First-principles data

Compound & Space group & Theory & Remark & Result \\
\hline
cubic Ca3NF3 & Pm-3m & r2SCAN meta-GGA & - & F-site field-gradient asymmetry parameter 0.00 \\
orthorhombic AlPt2Sr2 & Fdd2 & r2SCAN meta-GGA & - & ρ × λ (worst axis) 42.6 ×10⁻¹⁶ Ω m² \\
rhombohedral AlAu6MgBa2 & R-3m & r2SCAN meta-GGA & - & density of states at the Fermi level 0.40 per eV per atom \\
orthorhombic BiRhCa & Pnma & r2SCAN meta-GGA & - & stiffness matrix element C11 97.3 GPa; stiffness matrix element C12 45.3 GPa; stiffness matrix element C13 57.3 GPa; stiffness matrix element C22 140 GPa; stiffness matrix element C23 80.7 GPa; stiffness matrix element C33 130 GPa \\
rhombohedral AlRb2Te3O12 & R-3m & r2SCAN meta-GGA & - & ρ × λ (worst axis) 128 ×10⁻¹⁶ Ω m²; transport spin polarisation -100 % \\
tetragonal CuPd6Ti & P4/mmm & r2SCAN meta-GGA & - & orbital-resolved DOS at EF for Ti 3d (eV⁻¹ per Ti atom) 0.63; orbital-resolved DOS at EF for Pd 4d (eV⁻¹ per Pd atom) 0.73; orbital-resolved DOS at EF for Cu 3d (eV⁻¹ per Cu atom) 0.27 \\
trigonal BaB12H12 (barium dodecahydro-closo-dodecaborate) & P31c & r2SCAN shifted to the HSE06 gap & - & direct absorption onset at α = 1 μm⁻¹ 7.10 eV; computed onset energy in excess of the band gap Eg 0.14 eV; direct absorption onset at α = 10 μm⁻¹ 7.17 eV; linear absorption coefficient (direct transitions, 589 nm) 0.00 per μm; maximum theoretical PV efficiency for a 0.5-micrometer-thick absorber (direct absorption only) 0.0 % \\
monoclinic PdNi3Ti3As4 & Pm & r2SCAN meta-GGA & - & stiffness matrix element C11 204 GPa; stiffness matrix element C12 107 GPa; stiffness matrix element C13 99.9 GPa; stiffness matrix element C22 222 GPa; stiffness matrix element C23 115 GPa; stiffness matrix element C33 270 GPa \\
tetragonal ZnPtNi2 & I-4m2 & r2SCAN meta-GGA & - & Fermi-level density of states g(EF) in the presence of SOC 0.69 per eV per atom; cohesion energy calculated with SO coupling 4.19 eV/atom \\
rhombohedral SnCu3 & R-3m & r2SCAN meta-GGA & - & real part of the relative permittivity at 633 nm -20; optical dielectric constant (imaginary part, 633 nm) 28 \\
Gd2CBr & P63/mmc & r2SCAN meta-GGA & metallic, and in good metals electrons carry most of the heat & Pugh's ductility index (B/G) 1.55; longitudinal elastic wave velocity (vl) 4.12 km s⁻¹; transverse speed of sound 2.43 km s⁻¹; average acoustic velocity 2.69 km s⁻¹; Debye temperature 288 K; minimum lattice thermal conductivity κ_min 0.64 W/m-K \\
CsLiTiF6 & Pbcn & r2SCAN meta-GGA & - & mean atoms-in-molecules (AIM) basin volume for Cs 34.7 Å3; mean atoms-in-molecules (AIM) basin volume for Li 3.1 Å3; mean atoms-in-molecules (AIM) basin volume for Ti 6.5 Å3; mean atoms-in-molecules (AIM) basin volume for F 15.9 Å3 \\
monoclinic SnMg4Se6 & Cc & r2SCAN+rVV10 & - & energy above the convex hull 100 meV per atom; cohesive energy Ec 3.54 eV/atom; calculated density 3.92 g/cm^3; formation energy E_f calculated with spin–orbit coupling (SOC) -1.091 eV/atom \\
monoclinic VLi2OF4 & Cc & r2SCAN+U & - & heat of formation -3.0 eV/atom \\
monoclinic PdAg2F8 & C2/m & r2SCAN meta-GGA & - & electron mass 16° off the ab-plane normal 3.4 m_0; effective electron mass in the b direction 3.7 m_0; conduction-band effective mass at 16° from the a axis 7.2 m_0 \\
rhombohedral Fe9Sc2La & R-3m & r2SCAN meta-GGA & - & magnetic moment per atom 1.6 Bohr magnetons per atom \\